DFT results

1. the reaction H2O2* → 2 OH* on Mo(110) precovered with 4.5 N(CH3)2 per nm², 1.12 nm² cell: harmonic transition-state theory on RPBE//rev-vdW-DF2 (remark: the layer rearranges into a higher form than its reference, and a lower one may exist; any barrier to entering the layer is left out; only an estimate, as no saddle converged) log10 of the reaction probability per collision from the gas (300 °C, if the layer doesn't block it) -5.6
2. HCHO* → CH2* + O* on Ru(0001) with 3.1 nm⁻² of preadsorbed N,N'-dimethylacetamidinate, 1.59 nm² cell, Me-amd: N,N'-dimethylacetamidinate: harmonic transition-state theory on optB88-vdW//rev-vdW-DF2 (remark: the same calculation in rev-vdW-DF2 missed its lab check on clean surfaces' barriers; any barrier to entering the layer is left out) log10 of the reaction probability per collision from the gas (300 °C, if the layer doesn't block it) -1.8
3. reaction Ir(C2H4)2(Cp)* → Ir(C2H4)2* + (Cp)* on Ir(211) precovered with 7.7 CO per nm², A = 1.82 nm²: harmonic transition-state theory on RPBE//rev-vdW-DF2 (remark: the barrier may be too high, as the path starts above the reactants' lowest state; DFT didn't follow the whole path; may be too fast, as any rise to the separated fragments isn't counted) log10 of the reaction probability per collision from the gas (300 °C, if the layer doesn't block it) -56.7
4. the reaction CH3OH* → CH2OH* + H* on Rh(211) precovered with 1.7 acac per nm², 1.78 nm² cell, acac: acetylacetonate: harmonic transition-state theory on optB88-vdW//rev-vdW-DF2 (remark: the same calculation in rev-vdW-DF2 missed its lab check on clean surfaces' barriers; the barrier may be too high, as the path starts above the reactants' lowest state; any barrier to entering the layer is left out) log10 of the reaction probability per collision from the gas (300 °C, if the layer doesn't block it) -0.5